DFT results

According to r²SCAN, monoclinic Co2Pt [C2/m] has a mean atomic volume of 12.5 A^3/atom.
At the r²SCAN level, orthorhombic BaH2P2O6·2H2O [C222_1] shows a mean atomic volume of 10.8 A^3/atom.
At the r2SCAN+rVV10 level, hexagonal Rb6LuS4 [P6_3mc] shows a mean atomic volume of 35.7 A^3/atom.
According to r²SCAN, tetragonal Hf2VAuC [P4/mmm] has a mean atomic volume of 16.0 A^3/atom.